Crystal, Space group, System, Method, Remark, Result, measured
AlSiO3, "P-31m, no. 162", (0001) surface plane, r²SCAN+rVV10, -, surface energy 2.1 J/m², -
Ti6GeC4As, "P-6m2, no. 187", -, linear response in r²SCAN, -, electron-phonon coupling λ 0.32, -
Cu2Al2TeSe3, "C2, no. 5", -, "a model fitted to full electron-phonon transport (PBEsol, on bands fitted to HSE06's, with spin-orbit coupling)", not converged, "best power factor with holes, as a mean over directions, by a model fitted to full matrix elements 14 μW/(cm K²)", -
Bi2CuO4, "P4/ncc, no. 130", -, r²SCAN, -, formation energy -1.2 eV per atom, -
Mn2V3O8, Pca21, -, r²SCAN+U, -, largest atomic moment 4.10 μB; magnetisation 1.05 T; lead of parallel spins over the best other order 1 meV per magnetic atom, -
Ta4W3Ru, Pmmm, -, "the Boltzmann equation for a metal (r²SCAN, scaled by Ziman's formula, with PBEsol's spin-orbit correction)", -, "phonon-limited resistivity at 77 K by Ziman's formula in r2SCAN, with any correction for spin-orbit coupling 1.12 μΩ cm", -
NaInNb(PO4)3, R-3, -, an optimally tuned hybrid (PBE-based), -, tuned share of exact exchange at short range 34.1 %; spread of the Wannier function that it's tuned on 0.85 Å², -
Ca3Sn2O7, "Cmc21, no. 36", (110) surface plane, r²SCAN, -, surface energy 1.3 J/m², -
Zn5TeSe4, I-4, -, G0W0 from r²SCAN (with r²SCAN's spin-orbit coupling added), -, computed least direct gap by G0W0 with spin-orbit coupling 2.40 eV; computed excess of the least direct gap over the band gap by G0W0 with spin-orbit coupling 0.00 eV, -
Y3Ge6N11, "P4bm, no. 100", -, r²SCAN, -, electronic permittivity by r2SCAN 5.35, -
ordered Ga0.75Al0.25N, "Pm, no. 6", -, Boltzmann equation in r²SCAN, -, "share of the lattice thermal conductivity that is tunnelling between modes at 300 K by the Boltzmann equation in r2SCAN 0.00 %; ratio of the best direction's lattice thermal conductivity to the worst's at 300 K by the Boltzmann equation in r2SCAN 1.30; lattice thermal conductivity in its worst direction at 300 K by the Boltzmann equation in r2SCAN 126.53 W/(m K); mean width of the phonons, as a share of their frequency, at 300 K by the Boltzmann equation in r2SCAN 0.30 %; mean lattice thermal conductivity in r2SCAN at 300 K 141.0 W/(m K)", -
As2Se3, R-3m, -, HSE06+D3, -, computed band gap 0.6 eV, "As2Se3 (amorphous): optical gap = 1.76 eV (298 K, Tauc gap)"
LuZn3N3, "P63/mmc, no. 194", -, Boltzmann equation in r²SCAN, -, "share of the lattice thermal conductivity that is tunnelling between modes at 300 K by the Boltzmann equation in r2SCAN 5.51 %; ratio of the best direction's lattice thermal conductivity to the worst's at 300 K by the Boltzmann equation in r2SCAN 1.43; lattice thermal conductivity in its worst direction at 300 K by the Boltzmann equation in r2SCAN 5.25 W/(m K); mean width of the phonons, as a share of their frequency, at 300 K by the Boltzmann equation in r2SCAN 2.75 %; mean lattice thermal conductivity at 300 K by the Boltzmann equation in r2SCAN 6.77 W/(m K)", -
ordered Mg0.5Cd0.5S, "P-4m2, no. 115", (001) surface plane, r²SCAN, -, surface energy 0.7 J/m², -
MgAl2SiN4, "Pmn21, no. 31", temperature: 300, Boltzmann equation in r²SCAN, -, "mean lattice thermal conductivity in r2SCAN at 300 K 103.41 W/(m K); lattice thermal conductivity in its worst direction at 300 K by the Boltzmann equation in r2SCAN 99.39 W/(m K); ratio of the best direction's lattice thermal conductivity to the worst's at 300 K by the Boltzmann equation in r2SCAN 1.08; mean width of the phonons, as a share of their frequency, at 300 K by the Boltzmann equation in r2SCAN 0.30 %; share of the lattice thermal conductivity that is tunnelling between modes at 300 K by the Boltzmann equation in r2SCAN 0.00 %", -
ordered Hf0.5Zr0.5N, "P4/mmm, no. 123", -, r²SCAN, -, "spin polarisation of the current, negative for the minority spin 0.00 %; lowest plasma frequency of any direction 8.99 eV; highest plasma frequency of any direction 9.12 eV; resistivity times mean free path 6.7 10⁻¹⁶ Ω m²; resistivity times mean free path, along the best axis 6.6 10⁻¹⁶ Ω m²; resistivity times mean free path, along the worst axis 6.8 10⁻¹⁶ Ω m²", -